Calculations on the overall reaction MoO2Br2(g) + 3 CH3CH2OH(g) → Mo(s) + 3 CH3CHO(g) + 2 HBr(g) + 2 H2O(g) with ωB97M(2) with measured sublimation enthalpies (remark: the same calculation in ωB97M-V missed its lab check) yield a reaction enthalpy ΔH at T = 298 K of 2.22 eV.